Simulation summary

Ta2MoO8 (Cmmm) / r2SCAN / E$_{f}$ -2.70 eV/atom
NiV$_{2}$S$_{6}$ (C2/m, No. 12) / MS-PBEl (remark: doubtful: it includes the strain energy of another functional's geometry) / E$_{f}$ -0.55 eV/atom
Cu$_{2}$HgPbS$_{3}$Se (P1, No. 1), P1-ordered, unlike-pair fraction 50% / PET-OMAD-S (machine-learned potential) / E$_{f}$ -0.22 eV/atom
CrAgNi$_{2}$ (F222, No. 22) / MACE-MPA-0 (machine-learned potential) / E$_{f}$ 0.30 eV/atom